formula; space group; functional; r2SCAN E_ads(CH4, molecular) [eV]
IrLaGe2(103) surface; Immm; r²SCAN; -0.21